Computed values

compound	system	functional	remark	result
the reaction RuF* → Ru* + F* on Ru(0001) precovered with 5.9 N per nm²	1.02 nm² cell	optB88-vdW//rev-vdW-DF2	this method puts whole depositions too far uphill	reaction energy (each species adsorbed separately) 0.70 eV
the reaction Mo(CH2CHCH2)Cp(CO)* → Mo(CH2CHCH2)(CO)* + (Cp)* on Mo(111)	-	RPBE//rev-vdW-DF2	this method puts whole depositions too far uphill	reaction energy (each species adsorbed separately) -0.85 eV
amorphous HfO2 with an unpassivated surface	etch step *OH + *OH → *O + H2O(g) (H2O forming from OH and a neighbouring OH; once the site has reacted with 2 HBr), surface unit cell of 1.19 nm²	RPBE//r2SCAN+rVV10	not checked against measurements; one patch of a glass that a learned potential made; the initial surface may have a lower form	reaction energy (to the separated products) 1.11 eV; reaction energy (to the adsorbed products, before desorption) 0.42 eV
amorphous InGaZnO4 with 6.9 OH/nm²	reaction O-H* + O-ZrCl3* → (O)2ZrCl2* + HCl (later ligand exchange; following O-H* + ZrCl4 → O-ZrCl3* + HCl; the grafted Zr is bonded to one O and one OH of the surface), surface cell area 1.16 nm²	RPBE//r2SCAN+rVV10	not checked against measurements; one patch of a glass that a learned potential made	reaction energy (to the separated products) 0.98 eV
β-Si3N4(0001) with 6.0 OH and 6.0 NH per nm²	reaction O-H* + HfCl4 → O-HfCl3* + HCl at a full inhibitor layer of (dimethylamino)trimethylsilane (bound by SiMe3(NMe2) + H* → SiC3H9* + C2H7N; 2.0 per nm²), less one molecule per cell,, 1.50 nm² cell	ωB97M-V//r2SCAN+rVV10	not checked against measurements; the slab has a lower form	reaction energy (from the separated reactants to the separated products) -0.34 eV
the reaction CHCHO* → HCO* + CH* on Rh(111)	-	RPBE//rev-vdW-DF2	not checked against measurements	reaction energy (each species adsorbed separately) -0.26 eV
silicon (100)-(2×1) with a single hydrogen on each dimer atom	etch step F2(g) → F (on a further Si) + F (on its neighbour Si), with the surface's Si-Si and Si-Si parted (the first reaction of F2 near the Si-Si back bond of (*Si)2(*SiH)SiH), surface unit cell of 1.18 nm²	HSE06-D3(BJ)//r2SCAN+rVV10	not checked against measurements	reaction energy (from the separated reactants to the product) -5.71 eV
reaction Ir(CH2CHCHCH2)(Cp)* → Ir(cyclo[CCHCHCHCH])(CH2CHCHCH2)* + H* on Ir(211)	-	r2SCAN+rVV10//rev-vdW-DF2	this method puts whole depositions too far uphill	reaction energy (each species adsorbed separately) -2.02 eV
clean TiN(100) surface	reaction BuSH → SBu* + H* (by S-H scission, on the surface's metal atoms; BuSH = butanethiol), 1.16 nm² surface unit cell	RPBE//r2SCAN+rVV10	not checked against measurements	reaction energy (from the separated reactants to the adsorbed products) 0.09 eV
amorphous SiO2 with 4.1 OH/nm²	reaction O-H* + Mo(NtBu)2(NMe2)2 → O-Mo(NtBu)2(NMe2)* + HNMe2 (Mo(NtBu)2(NMe2)2 = bis(tert-butylimido)bis(dimethylamido)molybdenum) at a full inhibitor layer of acetic acid (bound by AcOH + OH* → C2H3O2* + H2O; 3.4 per nm²), 1.45 nm² surface unit cell	ωB97M-V//r2SCAN+rVV10	not checked against measurements; one patch of a glass that a learned potential made; the separated products may be too high; the slab has a lower form	reaction energy (from the separated reactants to the separated products) -0.39 eV
low-k organosilicate glass (SiCOH) with a 2:3 CH3:Si ratio (Si27C18O45H54 supercell)	reaction Si-CH3 + CH3OH → Si-OCH3 + CH4 of one molecule with one Si-CH3 bond, lowest obtained in a survey of bonds of the same type	r2SCAN on r2SCAN+rVV10 geometries	the same calculation in r2SCAN+rVV10 missed its lab check on reaction energies; the glass is a bond-switching model	reaction energy (from the free gas and the empty glass, with the by-product removed to the gas, negative if favourable) -1.34 eV
carbon-doped oxide (SiCOH) with one CH3 for every three Si (amorphous Si30C10O55H30 model)	reaction Si-CH3 + H2O → Si-OH + CH4 of one molecule with one Si-CH3 bond, at one 1.83 Å bond picked as typical, with the attacked Si bonded to O at 1.61, O at 1.63, O at 1.65 and C at 1.83 Å, and the leaving C to 3 H and 1 Si at angles of 110°, 111° and 112° to the bond	rev-vdW-DF2 on r2SCAN+rVV10 geometries	the same calculation in r2SCAN+rVV10 missed its lab check on reaction energies; the glass is a bond-switching model	reaction energy (from the free gas and the empty glass, with the by-product removed to the gas, negative if favourable) -1.00 eV